In₂AlAsSb₂ [P3m1], (0001)-plane biaxial strain: -1% / r²SCAN / strain normal to the (0001) plane: 0.565 %
AuCrSe₂ [R3m] / HSE12s / calculated band gap: 0.68 eV
Ga₄BNP₄ [R3m] / HSE / mean electron effective mass: 0.19 electron masses
C2F6S [P21/m], at 2 GPa / r²SCAN+D3(BJ) (remark: without LO-TO splitting) / highest zone-center phonon frequency: 1847 cm⁻¹
ZrAuAl [P-6m2] / rev-vdW-DF2 / volume: 18.5 Å³ per atom
Hf8Al3Pb [P422] / r²SCAN / formation energy: -0.27 eV per atom
Sc₄Rh₄Te₃S [P-43m] / rev-vdW-DF2 (remark: doubtful: it includes the strain energy of another functional's geometry) / energy of mixing from ScRhTe and ScRhS in the F-43m structure: 37.88 meV/atom
Sc₆Al₂NO [Fm-3m] / HSEsol / bulk modulus: 119 GPa
CsK₂RbAu₂P₂ [Pm], (001)-plane biaxial strain: -2% / r²SCAN / volume: 30.5 Å³ per atom
Pb₂C [I-4m2] / HSE / calculated band gap: 0.00 eV
D03 Mn₃Si, uniaxially strained by -1.2% along [001] / GGA-PBEsol (remark: doubtful) / density: 7.465 g/cm³ / mean distance to the nearest neighbour: 2.407 Å / shortest distance from Si to its first shell of neighbours: 2.407 Å / longest distance from Si to its first shell of neighbours: 2.407 Å / mean transverse strain: 0.434 % [expt.: unstrained Mn3Si (cubic, Fm-3m): density 6.6 g/cm³]
K₂TlAsBr₆ [R3] / DFT-LDA / hole mass (harmonic mean over directions): 0.238 m_e
Cu3Ni3Sn2 [Fmmm], +3% biaxial strain in the (100) plane, other dimensions held / OFR2 / calculated band gap: 0.00 eV
MgGeTe₂ [R-3m] / PET-OMat-S (machine-learned potential) / shear modulus (Hill average): 26.69 GPa / Young's modulus (Hill average): 67.25 GPa / elastic constant C11: 82.72 GPa / elastic constant C12: 25.17 GPa / elastic constant C13: 32.20 GPa / elastic constant C33: 75.47 GPa
Cs₂Ga₂As₂O [C2/m], +2.25% shear, axes [100] and [010] / HSE / calculated smallest direct gap: 1.751 eV / energy relative to the unstrained cell: 0.998 meV/atom / shear stress: 0.526 GPa
HfRu₂Si₂ [I4/mmm] / r²SCAN / density: 9.463 g/cm³ / mean distance to the nearest neighbour: 2.484 Å / lattice constant a: 4.069 Å / lattice constant c: 9.261 Å / mean distance from the Ru site to its 4 nearest neighbours: 2.336 Å
SrGe₂Cl₆ [C2/m] / rVV10 (remark: doubtful) / hole mass (harmonic mean over directions): 1.946 m_e
Mg2BiS [R-3m] / AM05 / bulk modulus: 53 GPa
Bi2O2Se [I4/mmm], +3% biaxial strain in the (110) plane, other dimensions held / GGA-PBEsol / mean distance to the nearest neighbour: 2.534 Å / shortest distance from O to its first shell of neighbours: 2.339 Å / longest distance from O to its first shell of neighbours: 2.339 Å
HfNi₃ [Pm-3m] / HSE / lowest optical phonon at the zone centre (negative if imaginary): 142.2 cm⁻¹
Ga₂SnTe₄ [C2/m] / r²SCAN (remark: doubtful: this method may have relaxed the cell to another structure than the given one) / lowest optical phonon at the zone centre (negative if imaginary): 28.12 cm⁻¹
Ag₂ZnIn₂Se₄S [Cm] / PET-OMat-S (machine-learned potential) / volume: 27.0 Å³ per atom
RhHf [Pm-3m] / HSE / density of states within about 0.2 eV of the Fermi level: 0.720 states/eV per atom / mean Fermi velocity: 6.641 10⁵ m/s
Sr2ZnAl6 [C2/m] / r²SCAN / volume: 21.6 Å³ per atom